Calculated properties

With TASK, we obtain for an O vacancy with added S near the interface of amorphous Al2O3 on amorphous InGaZn4O7 (0.2 Å into the amorphous Al2O3 from interface 1) (remark: one site in one model; shallow levels aren't counted; the passivant doesn't stay bonded at the defect; includes a wider rearrangement of the stack; a more oxidized form may be more stable; a charge that is stable in HSE06 wasn't tried in r2SCAN) a most stable defect charge state with the Fermi energy at the amorphous InGaZn<sub>4</sub>O<sub>7</sub> valence-band edge of 6 e.